{"compound": "hydroxylated m-HfO2(-111) with 2.3 terminal and 2.3 bridging OH per nm²", "system": "reaction O-H* + BH3 → O-BH2* + H2 (first ligand exchange), periodic cell with a 1.31 nm² cross section", "method": "r²SCAN+rVV10", "remark": "other bonds change too", "H-H distance at the transition state (a bond that the reaction forms) [Å]": 0.79, "B-O distance at the transition state (a bond that the reaction forms) [Å]": 1.35, "O-H distance at the transition state (a bond that the reaction breaks) [Å]": 1.74, "B-H distance at the transition state (a bond that the reaction breaks) [Å]": 1.67, "lower bound on the transition state's imaginary frequency [cm-1]": 247}